According to PBEsol, the band of the O-H stretch of weakly hydrogen-bonded OH bonded to Si (the higher in wavenumber of 2 such; 2 modes per cell) at the reacting site before the step O-HfCl3* + O → O-HfOCl2* + Cl (earlier: HfCl4 binds at O-H and loses Cl as HCl) on α-cristobalite SiO2(101) with 4.9 single silanols per nm² (1.6 nm² cell) (remark: such values missed their lab check in r2SCAN+rVV10) has an intensity-weighted ⟨ν̃_harm⟩ of 3598 cm-1.